Na6Fe2O5 (P42/mnm) | PBE+U | magnetic moment 0.00 μB per atom